At the ωB97M(2) with measured sublimation enthalpies and rev-vdW-DF2's formation energy of the solid level, the reaction 3 Al(C2H5)3(g) + 2 Ni(CO)4(g) → Ni2Al3(s) + 9 C2H4(g) + 8 CO(g) + 9/2 H2(g) (remark: the same calculation in ωB97M-V missed its lab check) shows an enthalpy of reaction at 298 K of 12.45 eV.

At the level of a mean-field microkinetic model on optB88-vdW//rev-vdW-DF2 (worse than guessing on published processes), thermal atomic layer deposition of CoSi2 on the Co/Si-terminated CoSi2(110) surface using Co(Me-amd)_2, followed by SiCl4 and then H2 (doses: 10 Pa for 2 s then 100 Pa for 10 s then 100 Pa for 10 s, with 5 s purges, Me-amd: N,N'-dimethylacetamidinate) (remark: this model missed its lab check; the model has no sink for the precursor's carbon, so any that stays limits growth; self-limited growth, off the film's composition) shows a net growth per cycle (GPC) of Co at 300 °C of 2.7 atoms/nm², a net growth per cycle (GPC) of Si at 300 °C of 0.00 atoms/nm², a net growth per cycle (GPC) of Co at 400 °C of 4.9 atoms/nm² and a net growth per cycle (GPC) of Si at 400 °C of 0.13 atoms/nm².

According to DFT-PBEsol, diffusion of Cu along the Ru(0001)–TiN(111) coincidence boundary, TiN being Ti-terminated (matched at 16:13 surface cells, rotated by 13.9°, TiN strained by 0.3% and 0.3%) (remark: the same calculation in r2SCAN missed its lab check; an idealized interface) has an E_segr vs the solute in its ground-state site in bulk Ru (<0 = bound) of -0.66 eV.

At the HSE06 on r2SCAN geometries level, an In atom (bonded to 5 O; 3.27 Å from the defect) at an O vacancy holding one H (charge +1; as H on metal; the missing O was bonded to 2 In and 1 Ga; nearest metals Ga at 1.7 Å, In at 2.4 Å, In at 2.6 Å, In at 3.3 Å and In at 3.6 Å) in amorphous In-Ga-Zn-O (In:Ga:Zn = 4:1:1) (remark: such values missed their lab check, which had only other elements; a learned potential made the glass) shows a ¹¹⁵In quadrupolar coupling constant C_Q of -196 MHz.

At the transition-state theory on HSE06-D3(BJ)//r2SCAN+rVV10 level, the reaction N-H* + MgCp2 → N-Mg(C5H5)* + CpH (first ligand exchange) on α-cristobalite SiO2(101) with 4.9 NH2 per nm² (1.63 nm² cell) (remark: r2SCAN+rVV10 missed its lab check on barriers; the surface is metastable, as it has a lower form) shows a log10(kf/s⁻¹) at 100 °C starting from the adsorbed pre-reaction complex of 1.6, a log10(kf/s⁻¹) at 200 °C starting from the adsorbed pre-reaction complex of 4.0, a log10(kf/s⁻¹) at 300 °C starting from the adsorbed pre-reaction complex of 5.6 and a log10(kf/s⁻¹) at 400 °C starting from the adsorbed pre-reaction complex of 6.7.

According to DFT-HSE06, substitutional Cl on the O site in amorphous Ga-Zn-O (Ga:Zn = 2:1) (mean over sites) (remark: a learned potential made the glass; not checked against measurements) has a reaction energy Er for occupying the vacant O site from ½Cl2 (charge state going from 0 to +1, electron chemical potential at the CBM, negative if downhill) of -1.38 eV and a reaction energy Er for occupying the vacant O site from ½Cl2 (charge state going from +2 to +1, electron chemical potential at the CBM, negative if downhill) of -2.40 eV.

According to PBEsol on HSE06 geometries, a pair made of a B atom occupying a C lattice site and a F interstitial defect in 4H-silicon carbide (4H polytype, charge -1, spin 1/2, on the quasi-cubic site of C, about Cs symmetry, nucleus: F with 3 Si at 1.88 to 1.93 Å and 1 B at 2.14 Å, part of the defect, 2.14 Å from the atom with the most spin) (remark: this charge is never the stable one; in a test radical the isotropic part was over 25% off the all-electron value) has a ¹⁹F isotropic hfc constant of 271 MHz and a ¹⁹F axial hyperfine parameter (A∥ − a_iso)/2 of 193 MHz.

According to HSE06 on r2SCAN geometries, an extra Rh atom in low-density amorphous SiO2 (charge +1, Fermi level at mid-gap, mean over cells' lowest sites) (remark: not checked against measurements; the glass is a bond-switching model) has a solution energy relative to a free rhodium atom of -1.47 eV.